Calculated properties

| crystal | case | theory | remark | segregation energy from a substitutional site in bulk Cu (negative if bound) (most stable site) [eV] |
|---|---|---|---|---|
| Ta solute atom in the Σ9 (114)/[1-10] symmetric tilt GB of face-centred cubic Cu | solute coverage of one atom per 1.08 nm² | DFT-r2SCAN | this method missed its lab check | -0.60 |